First-principles data

Q: What does HSE06 on r²SCAN geometries give for an O atom (bonded to 2 Ga and 1 Zn; 2.97 Å from the defect) at an O vacancy holding one H (charge +1; as H on metal; the missing O was bonded to 2 In and 2 Zn; nearest metals In at 2.0 Å, Zn at 2.2 Å, In at 2.2 Å, Zn at 2.3 Å and Ga at 3.4 Å) in InGaZnO4 (amorphous, low density, 5.24 g/cm³) (remark: such values missed their lab check; a learned potential made the glass)?
A: The quadrupole coupling C_Q of ¹⁷O is 4.31 MHz.